Compound & Space group & Case & Method & Theoretical band gap [eV] \\
\hline
SnSe1.889Te0.111 & P-3m1, trigonal & chemically disordered alloy & HSE06 & 1.1 \\
Ti0.5V3.5O7 & P1, triclinic & chemically disordered alloy & HSE06 & 1.5 \\